aqueous-phase hydrolysis of the In-P linkage by H3O⁺ in the In(OH)2(H2O)-PH2 cluster representing InP, 2 more waters included explicitly, 1 mol dm⁻³ etchant, proceeds by hydrolysis by PBE0-D3(BJ)/SMD//B3LYP-D4 (remark: this method missed its lab check; the metal has fewer neighbors than in many solids, so may react far more easily than its film; the metal may hold too few waters; ωB97M-V's barriers on metals are below measured ones) → effective activation Gibbs energy at 25 °C (maximum rise above the lowest preceding minimum, reactants included) 72.1 kJ mol⁻¹, log10 of the Eyring rate constant per bond (s⁻¹) at 25 °C and 1 M etchant 0.2
AlN(0001) surface with three F atoms per four surface Al atoms, surface Al atom (bonded to F and 3 N; 1.7 Å below the adsorbate-free surface's top heavy atom; one of 3 alike) beside intact adsorbed acetylacetone (enol), adsorbed at an areal density of 1.00/nm² by r²SCAN ΔSCF on r²SCAN+rVV10 geometries (remark: its lab check passed, but had no case like this; the slab has an unscreened polarization field; the slab's own field lowers the top's lines by roughly 0.55 eV against the substrate's; its calibration, in a metal, may not carry over; a bond of the surface opens) → BE(Al 2p3/2) relative to E_vac of the surface prior to adsorption (single-line experimental calibration) 79.65 eV
fluorinated wurtzite ZnO(10-10), with 11.9 F per nm², ligand transfer F* + MoO2Cl2 → Cl* + MoO2FCl, which hands Cl to a top Zn atom (originally bonded to 4 F and 1 O), 1.34 nm² cell by RPBE//r²SCAN+rVV10 (remark: not checked against measurements; other bonds change too; the surface is metastable, as it has a lower form) → E_ads before reaction (negative = bound) 0.36 eV, E_rxn, isolated reactants to isolated products -0.40 eV, energy of the adsorbed products relative to the separated reactants, before desorption 0.83 eV
an S vacancy near the interface of amorphous HfO2 on monolayer WS2, 1.5 Å into the monolayer WS2 from interface 2, at a site bonded to 3 W by HSE06+D3(BJ) (remark: one site in one model; this method missed its lab check) → mass-weighted structural difference between the equilibrium geometries in charge states 0 and -1 2.1 amu^½ Å
α-cristobalite SiO2(101) with a single-silanol density of 4.9 nm⁻², reaction O-SiH2(NEt2)* + H2 → O-SiH3* + HNEt2 (co-reactant's ligand exchange; following O-H* + SiH2(NEt2)2 → O-SiH2(NEt2)* + HNEt2; the grafted Si is bonded to one O of the surface), 1.63 nm² supercell by transition-state theory on HSE06-D3(BJ)//r²SCAN+rVV10 with a CCSD(T) cluster correction (remark: r2SCAN+rVV10 missed its lab check on barriers; a lower path may exist) → log10 of the pseudo-first-order rate constant (s⁻¹) for reaction of a free site with the gas at 1 Torr and 100 °C -24.1, log10 of the pseudo-first-order rate constant (s⁻¹) for reaction of a free site with the gas at 1 Torr and 200 °C -18.2, log10 of the pseudo-first-order rate constant (s⁻¹) for reaction of a free site with the gas at 1 Torr and 300 °C -14.3, log10 of the pseudo-first-order rate constant (s⁻¹) for reaction of a free site with the gas at 1 Torr and 400 °C -11.6
bond scission Ni(CH2CHCH2)2* → Ni(CH2CHCH2)(CH2CCH2)* + H* on the δ-Ni2Si(100) slab (b < a < c) terminated in Ni and precovered with 22.9 Ni per nm², surface cell area 1.05 nm² by rev-vdW-DF2 (remark: this method missed its lab check on clean surfaces' barriers; close to its periodic image, so may depend on the cell's size; an adsorbed state may be short-lived; the program warned about an electronic state; only an estimate, as no saddle converged) → activation barrier relative to the adsorbed reactant 0.93 eV
monoclinic HfO2, Al_Hf-V_O, O site type: 3 × Hf at mean 2.08 Å, spin polarization 1 μB at q = 0 and 0 μB at q = -1, metastable minimum used for q = -1 by HISS (remark: this method missed its lab check) → charge-state transition level (0/-1) referenced to the VBM 5.57 eV, charge-state transition level (0/-1) under the CBM 1.01 eV
bare Au(111) substrate, ordered monolayer of C6H6O (R-OH → RO* + ½ H2, R = phenyl) by BEEF-vdW on rev-vdW-DF2 geometries (remark: this kind of calculation missed its lab check; without the herringbone reconstruction) → most favourable monolayer density in terms of energy per molecule (of 3.43, 3.92 and 4.58) 4.58 molecules/nm²
slab model of the orthorhombic Pca21 ZrO2 (100) surface (free-standing, 6 cation layers), 1×2 surface cell, polar axis c, bare, 1 Ba on the Zr sublattice and 1 O vacancy per 51 Å² cell, defects in the middle layers by r²SCAN+rVV10 (remark: not checked against measurements) → average effective coordination number of Ba 7.0, average Ba bond length 2.610 Å, avg. Ba partial charge (Bader) 1.53 e, smallest separation between barium and a vacant oxygen site 1.63 Å, mean per-bond change in bond vector at large distances from the dopants 0.07 Å
cleavage of the In-O bond of an In(OH)2(H2O)-OGa(OH)2(H2O) model cluster (oxide of In, Ga, Zn or Sn, e.g. IGZO, ITO) by H3PO4 in water, plus 3 explicit H2O, etchant conc. 1 M, route beginning with attachment of the incoming group to the metal by PBE0-D3(BJ)/SMD//B3LYP-D4 (remark: this method missed its lab check; includes the metal's uptake of water; the metal may hold too few waters; forms with a further bridge, which can be much lower, were left out) → G(TS1) − G(separated reactants) for In–O formation at 25 °C -43.3 kJ mol⁻¹, Gibbs free energy of the intermediate (bond intact, new non-water ligand on the metal) relative to the separated reactants at 25 °C -97.4 kJ mol⁻¹, Gibbs energy at 25 °C of the second transition state, where the indium–oxygen bond breaks, referenced to infinitely separated reactants -52.8 kJ mol⁻¹, product-complex free energy at 25 °C, referenced to the free reactants -89.6 kJ mol⁻¹
amorphous In-Zn oxide (In:Zn = 1:5), H atom (neighbours In at 1.81 Å (which has 4 O), In at 1.92 Å (5 O); nearest O at 2.75 and 2.85 Å) at an O vacancy holding one H (charge 0; as H on metal; the missing O was bonded to 3 In; nearest metals In at 2.1 Å, In at 2.2 Å, In at 2.8 Å, In at 3.5 Å and Zn at 3.6 Å) by DFT-r2SCAN (remark: not checked against measurements; a learned potential made the glass; it may ionize in a larger cell; this form is never the stable one in HSE06) → isotropic hyperfine coupling a_iso(¹H) 44.7 MHz, smallest-magnitude eigenvalue of the ¹H hyperfine matrix 41.7 MHz, ¹H hyperfine coupling tensor principal component (intermediate in magnitude) 42.5 MHz, principal ¹H hyperfine coupling constant of greatest magnitude 49.7 MHz
orthorhombic MoN (Pnma), S bound to the Mo vacancy, S in V_Mo (5 Mo, 4 N nearby), displaced host N, solution energy with vacancy formation, S from H2S, H2 released, μ_Mo = elemental Mo by DFT-r2SCAN (remark: not checked against measurements; the defect's cell may have distorted, which slightly raises its energy) → solution energy without ZPE correction 3.81 eV, ZPE-corrected solution energy 3.75 eV
Al2SiO5 on (0001) GaN, added S atom (bonded to 3 Ga at 2.23 to 2.26 Å; 0.6 Å into the GaN from the interface at the N face (000-1) of GaN) at an N dangling bond (backed by three Ga) with S in place of the N (charge +1; spin moment 1 μB; 0.6 Å into the GaN from the interface at the N face (000-1) of GaN) in a stack by PBEsol ΔSCF on HSE06 geometries (remark: atoms' shifts narrowly missed their lab check; one small model of the interface; the mean of any spin-split line; its carriers may lie in a trap of the stack's own) → S 2p3/2 BE referenced to the GaN VBM (calibrated to a single experimental peak) 161.22 eV
ordered Hf0.5Zr0.5O2 (P-1), Ag_i, alloy with an ordered atomic arrangement by DFT-r2SCAN (remark: this charge state isn't settled) → silver Bader net charge at a total defect charge of -2 -0.32 e
a bilayer of GaSe-type Ga2SSe (S-Ga-Ga-Se from the bottom) on ZrS2 sliding from AbC AbbA to AbC BccB stacking, sites lettered from the bottom, anions in capitals, strained to a common lattice by HSE06-D3(BJ) on r²SCAN+rVV10 geometries (remark: not checked against measurements) → change in the vacuum-to-vacuum electric potential difference, top minus bottom -6.0 mV, switchable P_2D (half the absolute change in vertical dipole per area) 0.027 pC/m
Cd-substituted wurtzite ZnO (8.33% cation-site substitution), (0001) film, ε_xx = ε_yy = +1%, single SQS cell (Zn44Cd4O48) by DFT (LDA) (remark: the same calculation in r2SCAN+rVV10 missed its lab check) → basal-plane high-frequency permittivity ε_∞,11, 3 ∥ c 5.45, electronic dielectric constant along [0001] 5.40